| crystal | case | theory | remark | result |
|---|---|---|---|---|
| 10-cation-layer rutile (P42/mnm) TiO2(001) slab in vacuum | 2×2 cell, with 2 × (O replaced by 2 F) on each face per 84 Å² cell | r2SCAN+rVV10 | not checked against measurements | layer-averaged cation Bader charge (cation layer 1 from the surface, mean of top and bottom) 2.28 e; layer-averaged cation Bader charge (cation layer 2 from the surface, mean of top and bottom) 2.35 e; layer-averaged cation Bader charge (cation layer 3 from the surface, mean of top and bottom) 2.34 e; layer-averaged cation Bader charge (cation layer 4 from the surface, mean of top and bottom) 2.35 e; layer-averaged cation Bader charge (cation layer 5 from the surface, mean of top and bottom) 2.35 e |
| a free-standing (111) film of 5 cation layers cut from polar orthorhombic (Pca21) HfO2 | polar axis c, with 2 × (O replaced by NH) on each face per 45 Å² cell | r2SCAN+rVV10 | not checked against measurements | ⟨q_Bader⟩ of cations in cation layer 1 (numbered from the surface that P points to) 2.60 e; ⟨q_Bader⟩ of cations in cation layer 2 (numbered from the surface that P points to) 2.66 e; ⟨q_Bader⟩ of cations in cation layer 3 (numbered from the surface that P points to) 2.65 e; ⟨q_Bader⟩ of cations in cation layer 4 (numbered from the surface that P points to) 2.63 e; ⟨q_Bader⟩ of cations in cation layer 5 (numbered from the surface that P points to) 2.62 e |
| a free-standing (100) film of 6 cation layers cut from monoclinic (P21/c) ZrO2 | with 2 × (O replaced by 2 F) on each face per 28 Å² cell | r2SCAN+rVV10 | not checked against measurements | layer-averaged cation Bader charge (cation layer 1 from the surface, mean of top and bottom) 2.77 e; layer-averaged cation Bader charge (cation layer 2 from the surface, mean of top and bottom) 2.68 e; layer-averaged cation Bader charge (cation layer 3 from the surface, mean of top and bottom) 2.68 e |
| a free-standing (101) film of 4 cation layers cut from polar orthorhombic (Pca21) Hf0.5Zr0.5O2 | polar axis c, Hf and Zr in alternate planes, with 1 × (F⁻ added on the positive face and O replaced by F on the negative face) per 37 Å² cell | r2SCAN+rVV10 | not checked against measurements | ⟨q_Bader⟩ of cations in cation layer 1 (numbered from the surface that P points to) 2.62 e; ⟨q_Bader⟩ of cations in cation layer 2 (numbered from the surface that P points to) 2.66 e; ⟨q_Bader⟩ of cations in cation layer 3 (numbered from the surface that P points to) 2.67 e; ⟨q_Bader⟩ of cations in cation layer 4 (numbered from the surface that P points to) 2.61 e |
| freestanding (0001)-oriented film of wurtzite AlN (P63mc, 3 cation layers thick) | 2×2 cell, with 3 × (OH⁻ added on the positive face and H⁺ added on the negative face) per 33 Å² cell | r2SCAN+rVV10 | not checked against measurements | ⟨q_Bader⟩ of cations in cation layer 1 (numbered from the surface that P points to) 2.44 e; ⟨q_Bader⟩ of cations in cation layer 2 (numbered from the surface that P points to) 2.42 e; ⟨q_Bader⟩ of cations in cation layer 3 (numbered from the surface that P points to) 2.41 e |
| (-201)-oriented freestanding β-Ga2O3 (C2/m) film 6 cation layers thick | indexed on a 12.2 × 3.0 × 5.8 Å cell, 2×1 cell, with 2 H2O taken up on each face per 45 Å² cell | r2SCAN+rVV10 | not checked against measurements | layer-averaged cation Bader charge (cation layer 1 from the surface, mean of top and bottom) 1.95 e; layer-averaged cation Bader charge (cation layer 2 from the surface, mean of top and bottom) 1.96 e; layer-averaged cation Bader charge (cation layer 3 from the surface, mean of top and bottom) 1.95 e |
| free-standing rock-salt (Fm-3m) MgO(210) slab with 16 cation layers | 2×1 cell, with 4 H2O taken up on each face per 39 Å² cell | r2SCAN+rVV10 | not checked against measurements | layer-averaged cation Bader charge (cation layer 1 from the surface, mean of top and bottom) 1.68 e; layer-averaged cation Bader charge (cation layer 2 from the surface, mean of top and bottom) 1.68 e; layer-averaged cation Bader charge (cation layer 3 from the surface, mean of top and bottom) 1.67 e; layer-averaged cation Bader charge (cation layer 4 from the surface, mean of top and bottom) 1.67 e; layer-averaged cation Bader charge (cation layer 5 from the surface, mean of top and bottom) 1.67 e; layer-averaged cation Bader charge (cation layer 6 from the surface, mean of top and bottom) 1.67 e |
| freestanding (11-20)-oriented film of wurtzite GaN (P63mc, 10 cation layers thick) | at -2% biaxial strain, bare | r2SCAN+rVV10 | not checked against measurements | layer-averaged cation Bader charge (cation layer 1 from the surface, mean of top and bottom) 1.52 e; layer-averaged cation Bader charge (cation layer 2 from the surface, mean of top and bottom) 1.62 e; layer-averaged cation Bader charge (cation layer 3 from the surface, mean of top and bottom) 1.63 e; layer-averaged cation Bader charge (cation layer 4 from the surface, mean of top and bottom) 1.63 e; layer-averaged cation Bader charge (cation layer 5 from the surface, mean of top and bottom) 1.63 e |
| a free-standing (11-20) film of 6 cation layers cut from α (corundum, R-3c) Al2O3 | indexed on a 4.8 × 4.8 × 13.0 Å cell, with 1 NH3 taken up on each face per 36 Å² cell | r2SCAN+rVV10 | not checked against measurements | layer-averaged cation Bader charge (cation layer 1 from the surface, mean of top and bottom) 2.50 e; layer-averaged cation Bader charge (cation layer 2 from the surface, mean of top and bottom) 2.52 e; layer-averaged cation Bader charge (cation layer 3 from the surface, mean of top and bottom) 2.52 e |